First-principles data

compound; symmetry; system; theory; surface energy of the lowest termination of (001) at the Se-rich limit [J/m²]; work function of the lowest termination of (001) at the Se-rich limit [eV]
Bi8Se3; R-3m, #166; face: (0 0 1), rich: Se; rev-vdW-DF2; 0.23; 5.28